Formula; experiment; Theory; Remark; Result
P6/mmm YbSi2(10-11) on P-3m1 MgI2(0001), fit 2; -; r2SCAN+rVV10 with HSE06 band edges; this method failed a lab check: a barrier's change between two metals on one substrate; "electron Schottky barrier 1.20 eV; hole Schottky barrier 2.94 eV"
hexagonal Li3P(0001) contacted by orthorhombic W2C(101); -; r2SCAN+rVV10 with HSE06 band edges; this method failed a lab check: a barrier's change between two metals on one substrate; "electron Schottky barrier -0.114 eV; hole Schottky barrier 1.40 eV"
ErSi/Si(111); ErSi on Si: Schottky barrier for electrons = 0.28 eV (film, to inversion layer on p-type Si), Schottky barrier for holes = 0.84 eV (p-type substrate); r2SCAN with HSE06 band edges; 4f levels left out; "electron Schottky barrier 0.434 eV; hole Schottky barrier 0.685 eV"
Fm-3m ScSe(100) on Fm-3m Rb2S(111); -; r2SCAN+rVV10 with HSE06 band edges; this method failed a lab check: a barrier's change between two metals on one substrate; "electron Schottky barrier 1.81 eV; hole Schottky barrier 1.15 eV"
orthorhombic BeSiN2(010) contacted by tetragonal TiAl(101); -; r2SCAN+rVV10 with HSE06 band edges; this method failed a lab check: a barrier's change between two metals on one substrate; "electron Schottky barrier 2.78 eV; hole Schottky barrier 3.72 eV"
Fm-3m TaN(100) on Fm-3m Li2O(111); -; r2SCAN+rVV10 with HSE06 band edges; this method failed a lab check: a barrier's change between two metals on one substrate; "electron Schottky barrier 3.07 eV; hole Schottky barrier 3.60 eV"
film of V(110) on SrO-ended cubic perovskite-structured SrTiO3(001); -; r2SCAN+rVV10 with HSE06 band edges; -; electron Schottky barrier 0.0441 eV
P42/mnm RuO2(100) on Pbcn AlTaO4(010); -; r2SCAN+rVV10 with HSE06 band edges; this method failed a lab check: a barrier's change between two metals on one substrate; "electron Schottky barrier 3.06 eV; hole Schottky barrier 1.93 eV"